Simulation summary

Ca2Mg5Y (I4/mmm) | HSE12s | DOS near E_F (about ±0.4 eV): 0.594 states/eV per atom
LaYRu4 (F-43m), neutral Ru vacancy, 24-atom cell | HSE06 | DOS near E_F (about ±0.4 eV): 0.719 states/eV per atom
HfTa3C2 (P6_3/mmc), H_i[0] center, 48-atom cell | PBEsol | DOS near E_F (about ±0.4 eV): 0.550 states/eV per atom
BaSn2Ge2 (I4/mmm) | PBEsol | DOS near E_F (about ±0.4 eV): 0.392 states/eV per atom
BaAu2Ga2 (P4/nmm) | HSE06 | DOS near E_F (about ±0.4 eV): 0.472 states/eV per atom
Hf2ZrTaS8 (Cm), N_S center (site 6 of 8), 1 in 16 | r2SCAN+rVV10 | DOS near E_F (about ±0.4 eV): 0.199 states/eV per atom
Co2AlSi2 (P-3m1), Mg_Co center, 1 in 12 | r2SCAN | DOS near E_F (about ±0.4 eV): 0.253 states/eV per atom
LiW15 (R-3m), far pair | HSE06 | DOS near E_F (about ±0.4 eV): 0.358 states/eV per atom
vanadium ditelluride (P-3m1), Ti_V center, 1 in 9 | MS-B86bl | DOS near E_F (about ±0.4 eV): 0.582 states/eV per atom | spin polarization P close to the Fermi level: 59.67 % | total spin moment m_s of the cell: 10.9 μB | largest single-site spin moment (m_max): 1.628 μB
AuSnSb (P3m1) | OFR2 | DOS near E_F (about ±0.4 eV): 0.480 states/eV per atom
indium monoselenide (Pmmn) | r2SCAN | DOS near E_F (about ±0.4 eV): 0.142 states/eV per atom
La2Au4AgGa3 (C222), Sn_Ga center (4-fold site), 1 in 9 | PBEsol | DOS near E_F (about ±0.4 eV): 0.570 states/eV per atom
Cu3Al4 (R-3m), Sn_Al center (next to 6 Al and 6 Cu), 6.25% Sn | HISS | DOS near E_F (about ±0.4 eV): 0.247 states/eV per atom
Sc3SiC (Pm-3m) | WC | DOS near E_F (about ±0.4 eV): 0.443 states/eV per atom
MgZrRhNi (F-43m), Rh_Zr[0] center, 32-atom cell | AM05 | DOS near E_F (about ±0.4 eV): 0.680 states/eV per atom
ordered Hf0.75Ti0.25Se1.5Te0.5 (P2/m), I_Se center (next to 3 Hf), 1 in 24 | rev-vdW-DF2 | DOS near E_F (about ±0.4 eV): 0.361 states/eV per atom